formula & symmetry & case & functional & remark & result \\
\hline
HfO2 & Pca21 & Si on Hf's site next to interstitial O & HSE & some electrons of Si_Hf–O_i(-4) may be the host's own & binding energy E$_b$ (positive if bound) for n-type limit, E$_F$ = E$_c$ 0.29 eV \\
low quartz (silicon(IV) oxide) & - & S$_{O}$–Al$_{Si}$ pair & HSE & - & binding energy E$_b$ (positive if bound) for E$_F$ = E$_v$ + E$_g$/2 0.23 eV; binding energy E$_b$ (positive if bound) for n-type limit, E$_F$ = E$_c$ 0.23 eV; binding energy E$_b$ (positive if bound) for neutral pair from neutral constituents 1.92 eV \\
alpha-aluminum(III) oxide & - & Zr$_{Al}$–C$_{Al}$ pair & HSE & C_Al–Zr_Al(-4) has rearranged away from the named sites; the host may rearrange around C_Al–Zr_Al(-4); the host may rearrange around C_Al(-3) & binding energy E$_b$ (positive if bound) for C$_{Al}$[3-] + Zr$_{Al}$[-] -> (C$_{Al}$-Zr$_{Al}$)[4-] 4.13 eV \\
monoclinic zirconium(IV) oxide & - & Ga$_{Zr}$–C$_{O}$ pair & r²SCAN & - & binding energy E$_b$ (positive if bound) for C$_{O}$[3+] + Ga$_{Zr}$[-] -> (C$_{O}$-Ga$_{Zr}$)[2+] 2.34 eV; binding energy E$_b$ (positive if bound) for C$_{O}$[2+] + Ga$_{Zr}$[-] -> (C$_{O}$-Ga$_{Zr}$)[+] 2.17 eV; binding energy E$_b$ (positive if bound) for C$_{O}$[2-] + Ga$_{Zr}$[-] -> (C$_{O}$-Ga$_{Zr}$)[3-] 0.22 eV \\